Computed values

Compound	Symmetry	Case	Functional	Result
ZnSiP2	P3m1	-	PBE	density of states within about 0.2 eV of the Fermi level 0.183 states/eV per atom; mean Fermi velocity 3.279 10⁵ m/s
trigonal ordered W₀.₅Mo₀.₅N	P3m1	-2.4% biaxial strain in the (0001) plane, other dimensions held	PBE	density of states within about 0.2 eV of the Fermi level 0.338 states/eV per atom; energy relative to the unstrained cell 34.69 meV/atom; mean in-plane stress, positive in tension -23.11 GPa
monoclinic Co1 Ni1 Si2	P2₁	-	r²SCAN	density of states within about 0.2 eV of the Fermi level 0.384 states/eV per atom
hexagonal Mo1 N2 Nb1	P6̄m2	-	LDA	density of states within about 0.2 eV of the Fermi level 0.462 states/eV per atom; mean Fermi velocity 3.819 10⁵ m/s